Calculated properties

Formula & Space group & Method & Remark & Top optical phonon [cm⁻¹] \\
\hline
CdCuSi & No. 194 & PET-MAD-S 1.6 (machine-learned potential) & without LO-TO splitting & 318 \\
TiAgAl₂ & No. 123 & PBEsol & without LO-TO splitting & 293 \\
YTlSe₂ & No. 166 & PET-OMAD-S (machine-learned potential) & without LO-TO splitting & 198 \\
TaRuCo₂ & No. 123 & PBE & without LO-TO splitting & 232 \\